Computed values

DFT (r2SCAN) gives Na9Ni7Al12O36 (Amm2, No. 38) (remark: the magnetic order is undecided) a largest atomic magnetic moment of 1.99 μB, a μ_0M_s of 0.05 T and an energy of the lowest non-ferromagnetic order relative to the ferromagnetic state of 0.0 meV per magnetic atom.
DFT (r2SCAN) gives ZrVGe2 (Cmmm, No. 65) a largest atomic magnetic moment of 1.27 μB, a μ_0M_s of 0.00 T, a magnitude of the spin polarisation of the Fermi-level density of states of 4 % and an energy of the lowest non-ferromagnetic order relative to the ferromagnetic state of -33 meV per magnetic atom.
DFT (r2SCAN) predicts that Ba3MnGe4Sb2 (Cmcm) has a largest atomic magnetic moment of 4.19 μB, a μ_0M_s of 0.00 T, a magnitude of the spin polarisation of the Fermi-level density of states of 0.00 % and an energy of the lowest non-ferromagnetic order relative to the ferromagnetic state of -193 meV per magnetic atom.
DFT (r2SCAN) predicts that Ti3MoN5 (P2_1/m, No. 11) has a largest atomic magnetic moment of 0.38 μB, a μ_0M_s of 0.00 T, a magnitude of the spin polarisation of the Fermi-level density of states of 0.00 % and an energy of the lowest non-ferromagnetic order relative to the ferromagnetic state of -136 meV per magnetic atom.
r2SCAN+U predicts that CuNiF6 (P-1, No. 2) (remark: the magnetic order is undecided) has a largest atomic magnetic moment of 1.15 μB, a μ_0M_s of 0.00 T and an energy of the lowest non-ferromagnetic order relative to the ferromagnetic state of -62 meV per magnetic atom.
DFT (r2SCAN) predicts that MnCo2B (Immm, No. 71) (remark: the magnetic order is undecided) has a largest atomic magnetic moment of 3.10 μB, a μ_0M_s of 1.63 T and a magnitude of the spin polarisation of the Fermi-level density of states of 28 %.
DFT (r2SCAN) predicts that UCo2B (Cmcm, No. 63) has a largest atomic magnetic moment of 1.12 μB, a μ_0M_s of 0.19 T, a magnitude of the spin polarisation of the Fermi-level density of states of 35 % and an energy of the lowest non-ferromagnetic order relative to the ferromagnetic state of 9 meV per magnetic atom.
r2SCAN+rVV10 gives MgTiTe (I4/mmm, No. 139) a largest atomic magnetic moment of 0.53 μB, a μ_0M_s of 0.00 T, a magnitude of the spin polarisation of the Fermi-level density of states of 0.00 % and an energy of the lowest non-ferromagnetic order relative to the ferromagnetic state of -6 meV per magnetic atom.
r2SCAN+U gives CuNiO2 (C2/m, No. 12) (remark: the magnetic order is undecided) a largest atomic magnetic moment of 1.63 μB, a μ_0M_s of 0.00 T, a magnitude of the spin polarisation of the Fermi-level density of states of 0.00 % and an energy of the lowest non-ferromagnetic order relative to the ferromagnetic state of -115 meV per magnetic atom.
DFT (r2SCAN) predicts that Li2ReCl6 (P-31m, No. 162) has a largest atomic magnetic moment of 1.80 μB, a μ_0M_s of 0.00 T and an energy of the lowest non-ferromagnetic order relative to the ferromagnetic state of -20.4 meV per magnetic atom.
DFT (r2SCAN) gives La2PtO5 (I4/mcm, No. 140) (remark: the magnetic order is undecided) a largest atomic magnetic moment of 0.73 μB, a μ_0M_s of 0.18 T, a magnitude of the spin polarisation of the Fermi-level density of states of 99 % and an energy of the lowest non-ferromagnetic order relative to the ferromagnetic state of 0.0 meV per magnetic atom.
DFT (r2SCAN) gives V2ZnSn2 (P4/nmm) a largest atomic magnetic moment of 2.35 μB, a μ_0M_s of 0.00 T, a magnitude of the spin polarisation of the Fermi-level density of states of 0.00 % and an energy of the lowest non-ferromagnetic order relative to the ferromagnetic state of -218 meV per magnetic atom.